Calculated properties

ThBrF3 [No. 62]
functional: r2SCAN shifted to the HSE06 gap
direct absorption edge (α = 1 μm⁻¹): 5.37 eV
calculated energy difference ΔE (absorption onset minus band gap): 0.28 eV
direct absorption edge (α = 10 μm⁻¹): 5.63 eV
589 nm absorption coefficient due to k-conserving transitions: 0.00 per μm
theoretical maximum power conversion efficiency of a 0.5 μm thick solar cell from direct absorption: 0.0 %

Tl2HfI6 (thallium hafnium iodide) [No. 148]
functional: r2SCAN+rVV10 shifted to the HSE06 gap
direct absorption edge (α = 1 μm⁻¹): 2.98 eV
calculated energy difference ΔE (absorption onset minus band gap): 0.07 eV
direct absorption edge (α = 10 μm⁻¹): 3.16 eV
589 nm absorption coefficient due to k-conserving transitions: 0.00 per μm
theoretical maximum power conversion efficiency of a 0.5 μm thick solar cell from direct absorption: 4.7 %